Simulation summary

r2SCAN with independent particles and HSE06's gap, where absorption reaches 1 per μm gives Cd₄ZnS₅ [R3m] (gap: HSE06, wavelength: 589, thickness: 500) a photon energy at α = 1 × 10⁴ cm⁻¹ of 2.24 eV.
r2SCAN gives Dy6MoO12 [R-3] (remark: 4f moments left out) a magnetization M of 0.00 Bohr magnetons per atom.
r2SCAN+rVV10 gives Y12Ni6Pb [Im-3] a formation enthalpy of -0.36 eV per atom.
r2SCAN gives Ti3Cr2Ge3 [P63/mcm] a magnetization M of 0.00 Bohr magnetons per atom.
r2SCAN gives La₃Ag₄In₄ [Immm] a magnetization M of 0.00 Bohr magnetons per atom.
r2SCAN gives B2 ScIr (100) [Pm3̄m] a surface energy σ of 2.29 J/m².
HSEsol gives CdPo [F4̄3m] a formation enthalpy of -0.35 eV per atom.
r2SCAN predicts that InGaO₃ II (101̄2) has a surface energy σ of 1.42 J/m².
r2SCAN predicts that the (201) surface of Ba4OF6 [P42/nmc] has a VBM depth below vacuum of 4.29 eV.
r2SCAN predicts that Cu2CdSiSe3S [Cm] (remark: no self-trapped carrier was found) has a hole self-trapping energy of 0.00 eV.
r2SCAN gives FeCo₆Ge₃ [P2₁/m] a magnetization M of 1.16 Bohr magnetons per atom.
r2SCAN gives ScTi₉N₉ [P1̄] an average volume per atom of 10.1 Å³ per atom.
r2SCAN+rVV10 gives Y6TeO12 [R-3] a formation enthalpy of -3.46 eV per atom.
r2SCAN predicts that Sr₃Cu₂Ge₃ [Cmcm] has a magnetization M of 0.00 Bohr magnetons per atom.
r2SCAN gives B2 TaRu [Pm-3m] a theoretical density of 14.84 g/cm³, an energy of cohesion of 7.46 eV per atom and an electronic DOS g(EF) of 0.993 per eV per atom. Measurements on TaRu (L1_0, P4/mmm) find a density of 14.83 g/cm³.
RPBE predicts that Co₄Pd₅ (301) [I4/mmm] has a DFT (RPBE) adsorption energy for H* of -0.32 eV, a ΔE_OH* (RPBE) of -0.10 eV and a ΔE(*H) − ΔE(*OH) (GGA-RPBE) of -0.22 eV.